Simulation summary

1. InGaAs2 (P3m1), (11-20) surface, 6.2 Å film: PBEsol VBM depth below vacuum 5.25 eV
2. BAlN2 (Pmn21), (100) surface, 7.1 Å film: PBE VBM depth below vacuum 5.25 eV
3. ordered Ga0.2Al0.8As (Cm), (010) surface, 6.0 Å thin film: r2SCAN VBM depth below vacuum 5.58 eV
4. BaCdSbF (P4/nmm), (100) surface, 9.3 Å film: HSE06@PBE VBM depth below vacuum 3.48 eV
5. Janus SnSSe (P3m1), sheet, 4 layers: LDA (remark: doubtful) VBM depth below vacuum 6.59 eV
6. ordered PtSe0.25S1.75, point defect Br(S) (site 1 of 3) in a sheet, 1 out of 21: HSE06 (remark: doubtful) VBM depth below vacuum 5.06 eV
7. O2Zr (P42/nmc), (100) surface, 5.4 Å thin film: r2SCAN VBM depth below vacuum 4.98 eV
8. CdS2SeZn2 (I-4m2), (100) surface, 4.0 Å thin film: LDA VBM depth below vacuum 5.92 eV
9. As2In6P3Sb (P31m), (10-10) surface, 12.8 Å thin film: r2SCAN+rVV10 VBM depth below vacuum 5.17 eV
10. AlGa2InS6 (Cm), (010) surface, 5.5 Å thin film: HSE06@PBE VBM depth below vacuum 6.71 eV
11. SSbScTe2, 2D sheet: RPBE (remark: doubtful) VBM depth below vacuum 3.97 eV
12. Cl6Cs2Ge (Fm-3m), (111) surface, 22.8 Å thin film: PBE VBM depth below vacuum 6.48 eV
13. PtS2 (P-3m1), 2D sheet, 1-layer: PBE+D3(BJ) VBM depth below vacuum 6.34 eV
14. 2H beta-GaSe, 2D sheet, 2-layer: SCAN VBM depth below vacuum 5.72 eV; vs lab value: GaSe (phase not stated): ionisation energy = 5.4 eV
15. LaSeBr (Pnma), (010) surface, 4.5 Å film: PBE VBM depth below vacuum 6.12 eV
16. PtS4Sn (P2/m), 2D sheet, 3-layer: LDA VBM depth below vacuum 6.14 eV
17. ordered Cd0.25Zn0.75O (P3m1), (11-20) surface, 8.4 Å thin film: r2SCAN+D3(BJ) VBM depth below vacuum 6.05 eV
18. ilmenite NiTiO3 (R-3), (0001) surface, 13.8 Å film: PBE VBM depth below vacuum 6.87 eV
19. AlAs2Ga3P2 (Cm), (010) surface, 3.9 Å thin film: RPBE VBM depth below vacuum 5.29 eV
20. alpha-Li3N, (11-20) surface, 12.6 Å thin film: r2SCAN+D3(BJ) VBM depth below vacuum 3.69 eV
21. ordered InSe0.5S0.5 (Pmn21), (100) surface, 6.1 Å thin film: PBE0@PBE (remark: doubtful: the step to a band edge, which was taken from another method's bands, may not hold here) VBM depth below vacuum 6.38 eV
22. α-Ga2O3 (R-3c), (0001) surface, 6.8 Å film: LDA VBM depth below vacuum 7.43 eV
23. ClINaRb (P4mm), (110) surface, 9.7 Å thin film: PBE VBM depth below vacuum 5.72 eV
24. rock-salt SrTe, (110) surface, 9.4 Å thin film: PW91 VBM depth below vacuum 4.28 eV